m-phase (P21/c) HfO2 containing 12.5 at.% Y on a cation basis and compensating V_O on 3.12% of the O sites, with Y successively filling adjacent cation planes parallel to (001) of the polar phase (variable-cell relaxation to zero stress, Hf28Y4O62 supercell) was studied in HSE06 (remark: not checked against measurements), where its direction-averaged optical permittivity equals 4.16.
Within PBEsol, monoclinic ZrO2, space group P21/c, doped with manganese (6.25% of cation sites) and containing 3.12% compensating oxygen vacancies (fully relaxed, single Zr30Mn2O62 SQS) (remark: not checked against measurements) is found to have a direction-averaged optical permittivity of 5.31.
Within LDA, Ca-doped tetragonal (P42/nmc) HfO2 with Ca on 3.12% of cation sites and compensating vacancies on 1.56% of O sites (epitaxial constraint: polar phase (111), biaxial strain -1%, orientation of lowest energy for this phase, 1 SQS, Hf31CaO63) (remark: not checked against measurements; the tetragonal cell is distorted, and is tetragonal only on average) is found to have a direction-averaged optical permittivity of 5.12.
Within LDA, monoclinic (P21/c) ZrO2 with Ge on 6.25% of the cation sites (stress-free, one quasi-random Zr30Ge2O64 cell) (remark: not checked against measurements) is found to have a direction-averaged optical permittivity of 5.26.
Within PBEsol, Ca-doped tetragonal (P42/nmc) ZrO2 with Ca on 3.12% of cation sites and compensating vacancies on 1.56% of O sites (epitaxial constraint: polar phase (111), biaxial strain 0%, orientation of lowest energy for this phase, 1 SQS, Zr31CaO63) (remark: not checked against measurements) is found to have a direction-averaged optical permittivity of 5.50.
Within PBEsol, ZrO2 in the P21/c phase with Si/(total cations) = 12.5% and the dopants filling adjacent cation sheets one at a time perpendicular to the polar cell's a axis (variable-cell relaxation to zero stress, Zr28Si4O64 supercell) (remark: not checked against measurements) is found to have a direction-averaged optical permittivity of 5.12.
Within LDA, HfO2 (polar orthorhombic, No. 29) doped with Al and V on 3.12% and 3.12% of the cation sites respectively (fully relaxed, single Hf30AlVO64 SQS) (remark: not checked against measurements) is found to have a direction-averaged optical permittivity of 5.30.
Within LDA, Si-doped monoclinic (P21/c) HfO2 with 6.25% of the cation sites substituted, the dopants filling adjacent cation planes in turn, normal to the polar phase's c axis (variable-cell relaxation to zero stress, Hf30Si2O64 supercell) (remark: not checked against measurements) is found to have a direction-averaged optical permittivity of 4.91.